DFT results

We ran HSE06 on orthorhombic V₅Pd [Cmmm] and found that its lowest zone-center optical phonon frequency (negative if imaginary) is 150.4 cm-1.

We ran r2SCAN on orthorhombic BaCu₂HfS₄ [I222] (on the lattice of BaCu2HfSe4) and found that its lowest zone-center optical phonon frequency (negative if imaginary) is 41.46 cm-1, its average ε∞ is 5.091 and its directionally averaged long-wavelength refractive index is 2.256.

We ran PBEsol on Cs2SiCl6 [Fm-3m] and found that its lowest zone-center optical phonon frequency (negative if imaginary) is 51.64 cm-1, its average ε∞ is 2.858, its directionally averaged long-wavelength refractive index is 1.691 and its birefringence Δn (ne − no) is 0.000.

We ran PET-OMAD-S (machine-learned potential) on D03 Cu₃Al and found that its lowest zone-center optical phonon frequency (negative if imaginary) is 153.2 cm-1.